Simulation summary

| crystal | space group | case | theory | remark | result |
|---|---|---|---|---|---|
| beta-Si3N4 | - | vacancy–Ti complex (V_N–Ti_Si) | HSE06 | - | metastable transition level above valence band (+3/+2) 0.61 eV; metastable transition level below conduction band (+3/+2) 5.16 eV; metastable transition level above valence band (+2/+1) 0.03 eV; metastable transition level below conduction band (+2/+1) 5.75 eV |
| ZnMoTeO6 | #18 | Mo antisite on the Te site | r2SCAN+rVV10 with HSE06 band edges | further charges may be stable | emission width at 300 K (hole capture at charge +1) 0.64 eV |
| Cu2Ti3O8 | #12 | (110)-oriented surface, outermost layer O, subsurface O and Cu | r2SCAN | - | surface energy 0.93 J/m² |
| NiCr3(SO4)6 | #146 | - | r2SCAN | - | nearest neighbours (S–O) 1.45 Å; nearest neighbours (Cr–O) 1.93 Å; nearest neighbours (Ni–O) 2.01 Å |
| Dion–Jacobson layered perovskite CsBiNb2O7 | - | (100)-oriented surface, outermost layer a half layer of Cs, subsurface O, from the bulk band edges | HSE06 | - | ionization energy 4.81 eV |
| Ba2ZnS3 | #62 | (100)-oriented surface, outermost layer Ba, subsurface S (out of ZnS), a half layer of Ba, S, Zn (out of ZnS) and S, from the bulk band edges | r2SCAN+rVV10 | - | ionization energy 2.93 eV |
| Tl2SiS3 | #2 | Si-site vacancy, in the growth limit that most favours this defect | r2SCAN+rVV10 with HSE06 band edges | - | formation energy with Fermi level at valence band top (charge +2) 0.13 eV; formation energy with Fermi level at valence band top (charge +1) 0.43 eV; formation energy with Fermi level at valence band top (charge 0) 0.76 eV; formation energy with Fermi level at valence band top (charge -1) 2.53 eV; formation energy with Fermi level at valence band top (charge -2) 3.41 eV; formation energy with Fermi level at valence band top (charge -4) 6.71 eV |
| BaPtF6 | #166 | (11-20)-oriented surface, outermost layer 2 F, subsurface BaPtF2, from the bulk band edges | HSE06 | - | ionization energy 9.29 eV |